Computed values

AlSc2GaN4 (space group P2/m); r2SCAN; volume 10 Å³/atom
tetragonal Zr5RuCo4 (space group P4/mmm); MACE-MPA-0 (machine-learned potential); volume 17 Å³/atom
tetragonal Cs2IrClBr5 (space group I4mm); r2SCAN; volume 34 Å³/atom
hexagonal Ti2Si (space group P-62m); PBEsol; volume 15 Å³/atom
tetragonal TaAu4 (space group I4/mmm); LDA; volume 17 Å³/atom
orthorhombic Zr4SnC2As (space group Amm2); r2SCAN; volume 17 Å³/atom
rhombohedral Mg4Pt2Ag (space group R-3m); PET-MAD-S 1.6 (machine-learned potential); volume 18 Å³/atom
orthorhombic ordered Cd0.75Hg0.25Se0.25S0.75 (space group Amm2); PBEsol; volume 26 Å³/atom
tetragonal WOs2Sn (space group P4/mmm); PBEsol; volume 16 Å³/atom
monoclinic KCNSe (space group P21/c); r2SCAN; volume 25 Å³/atom
orthorhombic Mg2NiS2O2 (space group Cmmm); r2SCAN; volume 13 Å³/atom
SrSiVBiO8 (space group P3); WC; volume 13 Å³/atom